First-principles data

Task: estimate the r²SCAN result for ClCsO6Ti (space group P312) (+1.2% equibiaxial strain in (0001)) (remark: without LO-TO splitting).
Answer: top optical phonon 751 cm-1